Calculated properties

crystal; symmetry; case; functional; result
CaRhGa3; I4mm; -; GGA-PBEsol; "bulk resistivity × MFP, basal plane 9.920 10⁻¹⁶ Ω m²; ρ0 × λ (∥ c) 11.64 10⁻¹⁶ Ω m²; Poisson's ratio from the Hill-averaged bulk and shear moduli 0.360; polycrystalline P-wave velocity 4.212 km/s; speed of sound (shear waves, polycrystal) 1.972 km/s; Debye temperature from elastic constants 248.8 K"
LaNi2Al3; P6/mmm; -; GGA-PBEsol; "bulk resistivity × MFP, basal plane 10.79 10⁻¹⁶ Ω m²; ρ0 × λ (∥ c) 12.12 10⁻¹⁶ Ω m²; Poisson's ratio from the Hill-averaged bulk and shear moduli 0.262; polycrystalline P-wave velocity 5.890 km/s; speed of sound (shear waves, polycrystal) 3.346 km/s; Debye temperature from elastic constants 434.9 K"
NbVN; P4/nmm; -; GGA-PBEsol; "bulk resistivity × MFP, basal plane 7.541 10⁻¹⁶ Ω m²; ρ0 × λ (∥ c) 15.09 10⁻¹⁶ Ω m²; Poisson's ratio from the Hill-averaged bulk and shear moduli 0.263; polycrystalline P-wave velocity 8.058 km/s; speed of sound (shear waves, polycrystal) 4.568 km/s; Debye temperature from elastic constants 671.6 K"
SrNiRuGe2; I-4m2; -; GGA-PBEsol; "bulk resistivity × MFP, basal plane 20.87 10⁻¹⁶ Ω m²; ρ0 × λ (∥ c) 16.15 10⁻¹⁶ Ω m²; Poisson's ratio from the Hill-averaged bulk and shear moduli 0.236; polycrystalline P-wave velocity 4.787 km/s; speed of sound (shear waves, polycrystal) 2.813 km/s; Debye temperature from elastic constants 354.4 K"
LaAg2Zn; R-3m; same cell size and shape as SrAg2Zn; GGA-PBEsol; "bulk resistivity × MFP, basal plane 9.793 10⁻¹⁶ Ω m²; ρ0 × λ (∥ c) 20.33 10⁻¹⁶ Ω m²"
LiYSn2; I4/mmm; -; r²SCAN; "bulk resistivity × MFP, basal plane 17.76 10⁻¹⁶ Ω m²; ρ0 × λ (∥ c) 26.19 10⁻¹⁶ Ω m²"
MoNiGa; I4mm; -; r2SCAN+rVV10; "bulk resistivity × MFP, basal plane 8.542 10⁻¹⁶ Ω m²; ρ0 × λ (∥ c) 12.67 10⁻¹⁶ Ω m²"
HfZrCO; R3m; -; GGA-PBEsol; "bulk resistivity × MFP, basal plane 39.42 10⁻¹⁶ Ω m²; ρ0 × λ (∥ c) 79.15 10⁻¹⁶ Ω m²; Poisson's ratio from the Hill-averaged bulk and shear moduli 0.256; polycrystalline P-wave velocity 6.172 km/s; speed of sound (shear waves, polycrystal) 3.537 km/s; Debye temperature from elastic constants 506.7 K"
ZrRh2Pd; P4/mmm; same cell size and shape as TiRh2Pd; GGA-PBEsol; "bulk resistivity × MFP, basal plane 7.358 10⁻¹⁶ Ω m²; ρ0 × λ (∥ c) 8.224 10⁻¹⁶ Ω m²"
NiAu2Zn; I-4m2; -; BEEF-vdW; "bulk resistivity × MFP, basal plane 14.22 10⁻¹⁶ Ω m²; ρ0 × λ (∥ c) 7.459 10⁻¹⁶ Ω m²"
ZrAgGa; I4mm; -; r²SCAN; "bulk resistivity × MFP, basal plane 14.05 10⁻¹⁶ Ω m²; ρ0 × λ (∥ c) 24.49 10⁻¹⁶ Ω m²"
Na; Im-3m; -2.25% biaxial strain in the (111) plane, other dimensions held; r²SCAN; "bulk resistivity × MFP, basal plane 13.87 10⁻¹⁶ Ω m²; ρ0 × λ (∥ c) 13.88 10⁻¹⁶ Ω m²; energy difference ΔE with respect to the unstrained lattice 2.083 meV atom⁻¹; half-trace of the in-plane stress tensor (compression negative) -0.438 GPa"